Calculations on the etch reaction MgF2(s) + PMe3(g) → MgF2(PMe3)(g) of bulk crystalline MgF₂ (P42/mnm) with HSE06-D3(BJ)//r2SCAN+rVV10 (remark: only r2SCAN+rVV10 has a lab check's verdict) yield a total reaction energy per atom removed of 3.11 eV.
With r2SCAN, we obtain for In on Zr's site in ZrSiO4 (I41/amd) an indium Bader net charge at a total defect charge of -1 of 2.13 e.
With r2SCAN ΔSCF on r2SCAN+rVV10 geometries, we obtain for a surface Hf atom (bonded to 7 O; 1.8 Å below the adsorbate-free surface's top heavy atom) beside reacted tBuCOOH (split into C5H9O2 (on Hf) and H (on O)) on hydroxylated (-111) face of monoclinic-phase HfO₂ bearing 2.3 terminal and 2.3 bridging OH groups per square nanometer (at a coverage of 0.76/nm²) (remark: its lab check passed, but had no case like this; other products may be lower; less sure for a transition metal in a compound) a XPS chemical shift of Hf 4f7/2 from the substrate component of 0.17 eV, an initial-state term of ΔEB(Hf 4f7/2) relative to the substrate line of 0.07 eV and a relaxation contribution to the Hf 4f7/2 chemical shift with respect to the substrate peak of 0.10 eV.
With r2SCAN+rVV10//rev-vdW-DF2, we obtain for the reaction Ir(PF3)2* → Ir(PF3)* + PF3* on Al/Ir-terminated IrAl(110) (remark: the same calculation in rev-vdW-DF2 missed its lab check; an earlier saddle may be higher) an intrinsic activation energy of the surface step, from the adsorbed reactant of 1.28 eV.
With PBEsol, we obtain for D022 Al₃Ta (Strukturbericht D0_22) (remark: not checked against measurements) a squared Drude plasma frequency (ħω_p)² along a of 3.79 eV² and a ħ²ω_p² (Drude, E ∥ c) of 4.37 eV².
Calculations on the entrance-channel complex of the gas-phase AlCl₃ + SiHCl₃ → Al(SiCl₃)Cl₂ + HCl silylation (total electron spin 0) with ωB97X-D3(BJ) yield a r(H–Cl) for the bond made in the reaction of 3.09 angstrom and a H–Cl Mayer BO (bond made in the reaction) of 0.00.
With HSE06, we obtain for B on Al's site next to O on N's site in wurtzite AlN (P63mc) (in its lowest form at each charge) (remark: not checked against measurements) a relaxation volume for q = +1, EF at the VBM of -7.2 Å^3, a relaxation volume for q = +1, EF at the CBM of -0.2 Å^3, a strain derivative of the defect formation energy, dE_f/dε, for biaxial tension in the (001) plane, q = +1, EF at the VBM of 193 meV/%, a dE_f/dε for uniaxial stress ∥ [100] (ε > 0 in tension, q = +1, EF = E_VBM, min. over orientations) of 31 meV/% and a strain coefficient of the formation energy (tension positive) for uniaxial loading along [100] with free lateral relaxation, most positive over orientations, charge +1, Fermi level at EV of 143 meV/%.
Calculations on SnI₄ → SnI₃ + I (gas phase) with PBE0-D3(BJ)//ωB97X-D3(BJ) (remark: not checked against measurements) yield a bond dissociation energy (BDE) at 0 K of 2.26 eV.
With ωB97M-V/C-PCM//B3LYP-D4, we obtain for the Si–H bond-breaking reaction of SiGe with HF in aqueous media (cluster model: Si(GeH₃)₃–H) (3 additional explicit H₂O, etchant at 1 mol L⁻¹, associative reaction path) (remark: this method missed its lab check; in ωB97M-V/SMD it lies below a neighboring minimum, so is no barrier from that side) a relative Gibbs free energy of TS1 (Si-F bond forming and 2 H transfers, 25 °C, separated reactants set to zero) of 96.4 kJ mol⁻¹.
Calculations on the reaction cyclo[C(CH3)(SiI2)CHCHCHCH]* → (MeCp)* + SiI2* on Si-terminated PtSi(011) (axes b < a < c) with r2SCAN+rVV10//rev-vdW-DF2 (remark: the same calculation in rev-vdW-DF2 missed its lab check) yield an intrinsic activation energy of the surface step, from the adsorbed reactant of 1.52 eV.
With transition-state theory on HSE06-D3(BJ)//r2SCAN+rVV10, we obtain for MoO2Cl2 adsorbed on a full inhibitor layer of ethanol (bound by EtOH + OH* → C2H5O* + H2O; 4.5 per nm²) on hydroxylated monoclinic ZrO₂(-111) facet bearing 4.5 bridging OH groups per square nanometer (A = 1.33 nm², P = 10 Pa) (remark: not checked against measurements; with estimated vibrations) a log10 of the equilibrium fractional coverage by the intact molecule at 400 °C, ignoring reactions of -0.1.
With HSE06 on r2SCAN geometries, we obtain for an O atom (bonded to 3 Ga at 1.85 to 2.01 Å) in Ga-Zn-O in the amorphous phase (Ga:Zn at. ratio 2:1) (quenched structure 1, no defects) (remark: such values missed their lab check; a learned potential made the glass) a NQCC C_Q for ¹⁷O of 4.97 MHz.
With RPBE//rev-vdW-DF2, we obtain for CH3CCHC(CH3)O adsorbed on Mo(110) (remark: the same calculation in rev-vdW-DF2 missed its lab check) a ΔEf (vs. CH₄(g), H₂O(g), H₂(g)) of 4.54 eV.
With r2SCAN, we obtain for Ir_Zr in a-Zr₄₁Si₁₁N₄₈ (sample mean, one value per site) (remark: not checked against measurements; a learned potential made the glass; some hops don't start from their lowest state; some hops differ from the host atom's; only 2 sites gave a value; sites were chosen for an easy hop of the host's atom) a dopant–vacancy pair binding energy, adjacent Zr vacancy, positive if attractive of 0.08 eV.
Calculations on Ge(SiH₃)F₂-H + HF₂⁻ (aqueous Ge-H cleavage, SiGe cluster model) (3 additional explicit H₂O, etchant at 1 mol L⁻¹, associative reaction path) with ωB97M-V/SMD//B3LYP-D4 (remark: this method missed its lab check; the change with temperature is unreliable; ωB97M-V's barriers for Ge and SiGe are far above those from measured etch rates) yield a largest free energy barrier at 80 °C measured from the reactants or any preceding minimum of 114.3 kJ mol⁻¹ and a log10(k_Eyring/s⁻¹) per bond at 80 °C with 1 mol/L etchant of -4.0.
With CCSD(T)//PBE0-D3(BJ), we obtain for the gas-phase reaction Li(iPr-amd) + H2O → Li(OH) + HiPr-amd (iPr-amd: N,N'-diisopropylacetamidinato) (remark: not checked against measurements) a 298 K reaction enthalpy of 39.6 kJ mol⁻¹.